DFT results

compound, space group, system, functional, result, experiment
hexagonal Tl4Ho5, "P63/mcm, no. 193", (21-31) facet, PBEsol, γ_surf 1.2 J/m2, -
orthorhombic CoMo3B3, "Cmcm, no. 63", -, r2SCAN, heat of formation -0.5 eV/atom, -
rhombohedral Mg6Li7, "R-3m, no. 166", -, r2SCAN, bulk modulus B_0 26 GPa, -
ZnScGaO4, R3m, -, r2SCAN+rVV10, atomic volume 11 Å^3/atom, -
ζ-Nb2O5, -, without spin polarization, r2SCAN, heat of formation -2.9 eV/atom, Nb2O5 (phase not stated): formation enthalpy -454 kcal/mol (298 K)
trigonal Zr6N, "P-31m, no. 162", (21-31) facet, r2SCAN+rVV10, workfunction 3.6 eV, -
monoclinic NiGeSb, "P21/c, no. 14", -, r2SCAN+rVV10, net magnetization 0.0 μB per atom, -
orthorhombic La3Sb2Te, "Immm, no. 71", -, r2SCAN+rVV10, atomic volume 34 Å^3/atom, -